First-principles data

With rSCAN, we obtain for tetragonal Cs4RbAuO2Se (P4/mmm, No. 123) (remark: doubtful: it includes the strain energy of another functional's geometry) a formation enthalpy of -1.14 eV per atom.

Calculations on CsCl-type CoSi (Pm-3m, No. 221) (-4.5% biaxial strain in the (001) plane, other dimensions held) with DFT (r2SCAN) (remark: doubtful) yield a mean density of states in a window of roughly ±0.2 eV centred on EF of 0.428 states/eV per atom.

With hybrid DFT (HSE06), we obtain for MgY2Zn2Cd2 (P1) (remark: doubtful: it includes the strain energy of another functional's geometry) a formation enthalpy of -0.32 eV per atom.

With MACE-MPA-0 (machine-learned potential), we obtain for rhombohedral BaLa2PbO6 (R-3, No. 148) a c44 of 25.88 GPa, a Poisson's ratio (Hill) of 0.301, a longitudinal sound velocity vl (polycrystalline) of 4.508 km s⁻¹, a transverse wave speed cT in a polycrystalline solid of 2.406 km s⁻¹ and a θD from elastic constants of 302.5 K.